Ti6ZnSn in P4/mmm was studied in GGA-PBEsol (remark: without LO-TO splitting), where its highest Γ-point phonon frequency equals 263 cm^-1.
stannite Cu₂CdGeSe₄ (-1.5% (100) biaxial strain) was studied in GGA-PBEsol, where its strain-induced change in total energy equals 2.187 meV/atom and its mean biaxial stress (tension positive) equals -1.005 GPa.